DFT results

1. 4Hc-TaSe2, isolated sheet, 3-layer: PBE+D3(BJ) energy of cleavage 0.59 J/m²
2. Hf3Zr2S10 (C2/m), isolated sheet, 1-layer: SevenNet-l3i5+D3(BJ) (machine-learned potential) energy of cleavage 0.38 J/m²